Simulation summary

We ran transition-state theory on optB88-vdW//r2SCAN+rVV10 on H2 adsorbed on a full inhibitor layer of 1,3-dimethylimidazol-2-ylidene (bound by IMe → C5H7N2* + ½ H2; 2.6 per nm²) on bare Mo(110) surface (1.54 nm² of surface per supercell) (remark: r2SCAN+rVV10 missed its lab check on layers' densities and losses) and found that its Arrhenius activation energy of molecular desorption (250 °C) is 0.02 eV, its log10 of the rate constant of molecular desorption in s⁻¹ (150 °C) is 12.5, its log10 of the rate constant of molecular desorption in s⁻¹ (250 °C) is 12.5, its log10 of the rate constant of molecular desorption in s⁻¹ (350 °C) is 12.6 and its log10 of the rate constant of molecular desorption in s⁻¹ (450 °C) is 12.6.

When bis(cyclopentadienyl)ruthenium adsorbed on bare Pt(111) surface (1.07 nm² of surface per supercell) is calculated with transition-state theory on r2SCAN+rVV10 (remark: crowded by its periodic images; its electronic state is in doubt; the adsorbed molecule has a nearly broken bond), the Arrhenius activation energy of molecular desorption (250 °C) is 2.25 eV, the log10 of the prefactor of molecular desorption in s⁻¹ (250 °C) is 18.1, the log10 of the rate constant of molecular desorption in s⁻¹ (150 °C) is -8.8, the log10 of the rate constant of molecular desorption in s⁻¹ (250 °C) is -3.6, the log10 of the rate constant of molecular desorption in s⁻¹ (350 °C) is -0.1 and the log10 of the rate constant of molecular desorption in s⁻¹ (450 °C) is 2.3.

When MoF6 adsorbed on a full inhibitor layer of trimethoxy(propyl)silane (bound by Si(nPr)(OMe)3 → SiC5H13O2* + CH2O* + ½ H2; 2.0 per nm²), less one molecule per cell, on bare W(110) surface (1.48 nm² of surface per supercell) is calculated with transition-state theory on r2SCAN+rVV10 (remark: not checked against measurements; the reference layer relaxed to a lower form; with estimated vibrations), the Arrhenius activation energy of molecular desorption (400 °C) is 4.06 eV, the log10 of the prefactor of molecular desorption in s⁻¹ (400 °C) is 16.6, the log10 of the rate constant of molecular desorption in s⁻¹ (250 °C) is -22.6, the log10 of the rate constant of molecular desorption in s⁻¹ (400 °C) is -13.8 and the log10 of the rate constant of molecular desorption in s⁻¹ (550 °C) is -8.3.

We ran transition-state theory on r2SCAN+rVV10 on tetrakis(ethylmethylamido)hafnium adsorbed on a full inhibitor layer of (dimethylamino)trimethylsilane (bound by SiMe3(NMe2) + H* → SiC3H9* + C2H7N; 2.5 per nm²) on a-HfO2 (6.7 OH/nm²) (1.19 nm² of surface per supercell) (remark: not checked against measurements; one patch of a glass that a learned potential made; with estimated vibrations) and found that its Arrhenius activation energy of molecular desorption (250 °C) is 0.86 eV, its log10 of the prefactor of molecular desorption in s⁻¹ (250 °C) is 20.4, its log10 of the rate constant of molecular desorption in s⁻¹ (150 °C) is 10.2 and its log10 of the rate constant of molecular desorption in s⁻¹ (250 °C) is 12.2.

We ran transition-state theory on r2SCAN+rVV10 on bis(ethylcyclopentadienyl)ruthenium adsorbed on a full inhibitor layer of butanoic acid (bound by nPrCOOH + OH* → C4H7O2* + H2O; 3.4 per nm²) on a-SiO2 (4.1 OH/nm²) (1.45 nm² of surface per supercell) (remark: not checked against measurements; one patch of a glass that a learned potential made; the slab has a lower form; with estimated vibrations) and found that its Arrhenius activation energy of molecular desorption (250 °C) is 0.74 eV, its log10 of the prefactor of molecular desorption in s⁻¹ (250 °C) is 18.2, its log10 of the rate constant of molecular desorption in s⁻¹ (150 °C) is 9.4, its log10 of the rate constant of molecular desorption in s⁻¹ (250 °C) is 11.1 and its log10 of the rate constant of molecular desorption in s⁻¹ (350 °C) is 12.2.

When bis(cyclopentadienyl)cobalt adsorbed on bare Cu(111) (0.88 nm² cell) is calculated with transition-state theory on rev-vdW-DF2//r2SCAN+rVV10 (remark: this method missed its lab check on desorption), the Arrhenius activation energy of molecular desorption (250 °C) is 0.95 eV, the log10 of the rate constant of molecular desorption in s⁻¹ (150 °C) is 5.7, the log10 of the rate constant of molecular desorption in s⁻¹ (250 °C) is 7.9, the log10 of the rate constant of molecular desorption in s⁻¹ (350 °C) is 9.3 and the log10 of the rate constant of molecular desorption in s⁻¹ (450 °C) is 10.3.

When RuO4 adsorbed on amorphous Ta2O5 with 4.7 OH per nm² (1.27 nm² cell) is calculated with transition-state theory on optB88-vdW//r2SCAN+rVV10 (remark: not checked against measurements; one patch of a glass that a learned potential made; the slab has a lower form), the Arrhenius activation energy of molecular desorption (250 °C) is 0.63 eV, the log10 of the rate constant of molecular desorption in s⁻¹ (150 °C) is 8.2, the log10 of the rate constant of molecular desorption in s⁻¹ (250 °C) is 9.6, the log10 of the rate constant of molecular desorption in s⁻¹ (350 °C) is 10.6 and the log10 of the rate constant of molecular desorption in s⁻¹ (450 °C) is 11.3.

When WCl5 adsorbed on amorphous Si3N4 with 4.3 NH2 and 4.3 NH per nm² (1.16 nm² cell) is calculated with transition-state theory on optB88-vdW//r2SCAN+rVV10 (remark: not checked against measurements; includes a surface proton's move; one patch of a glass that a learned potential made; the slab has a lower form), the Arrhenius activation energy of molecular desorption (250 °C) is 2.19 eV, the log10 of the rate constant of molecular desorption in s⁻¹ (150 °C) is -7.2, the log10 of the rate constant of molecular desorption in s⁻¹ (250 °C) is -2.2, the log10 of the rate constant of molecular desorption in s⁻¹ (350 °C) is 1.2 and the log10 of the rate constant of molecular desorption in s⁻¹ (450 °C) is 3.6.